Simulation summary

According to DFT-LDA, PdAgC2 (R-3m) (remark: doubtful: it includes the strain energy of another functional's geometry) has a formation energy of 1.70 eV/atom.
At the SevenNet-l3i5 (machine-learned potential) level, Y3Ru2In (P4/mmm) shows a formation energy of -0.43 eV/atom.
According to DFT-LDA, InTe (Pnnm) has a formation energy of -0.29 eV/atom. In the lab, InTe (I4/mcm) shows a formation enthalpy of -0.373 eV/atom (298 K).
At the r²SCAN level, A15 V3Si (Pm-3n) shows a formation energy of -0.51 eV/atom. Experiment gives it a formation enthalpy of -36.9 kcal/mol (298 K).
At the HSE level, Rb2HOCl (P21/m) shows a formation energy of -1.62 eV/atom.
According to PBEsol+D3(BJ), PbZn3Se4 (R3m) (remark: doubtful: it includes the strain energy of another functional's geometry) has a formation energy of -0.44 eV/atom.
According to HSE, YRhNi (Imma) (remark: doubtful: it includes the strain energy of another functional's geometry) has a formation energy of -0.63 eV/atom.
According to LAK, ScRhCuAl (F-43m) has a formation energy of -0.70 eV/atom.
According to HSE, Ta2CB (P-3m1) has a formation energy of -0.25 eV/atom.
At the r2SCAN-L level, SrAg2GaGe (I4mm) shows a formation energy of -0.33 eV/atom.
According to PET-MAD-S 1.6+D3(BJ) (machine-learned potential), LuHTeSe (Pm) has a formation energy of -1.07 eV/atom.
At the AM05 level, Mg2HgO3 (Cmcm) (remark: doubtful: it includes the strain energy of another functional's geometry) shows a formation energy of -1.84 eV/atom.
According to r²SCAN, Ca2Pd3Ag (R-3m) has a formation energy of -0.62 eV/atom.
At the GGA-PBEsol level, SbB3P2As2 (P3m1) shows a formation energy of -0.11 eV/atom.
At the r2SCAN+rVV10 level, MgPbP2O8 (C2/m) shows a formation energy of -2.25 eV/atom.
At the r²SCAN level, Sn2SSe3 (Pm) (remark: doubtful: it includes the strain energy of another functional's geometry) shows a formation energy of -0.44 eV/atom.
According to r²SCAN, WRu2Cu (Pmmm) has a formation energy of 0.07 eV/atom.
At the r²SCAN level, BaPtO3 (P6_3mc) shows a formation energy of -1.72 eV/atom.
At the r²SCAN level, LiAlTe2 (P3m1) shows a formation energy of -0.71 eV/atom.
According to revTPSS, ordered HfSb0.75As0.25Bi (I4mm) (remark: doubtful: it includes the strain energy of another functional's geometry) has a formation energy of -0.21 eV/atom.
At the GGA-PBEsol level, tetragonal LaVO4 shows a formation energy of -3.09 eV/atom.
At the GGA-PBEsol level, Ca2PdO4 (Cmmm) shows a formation energy of -2.03 eV/atom.
At the MACE-MPA-0 (machine-learned potential) level, LiCaCoH6 (F-43m) shows a formation energy of -0.49 eV/atom.
At the mBEEF level, Sc3HfSn2C2 (P3m1) shows a formation energy of -0.80 eV/atom.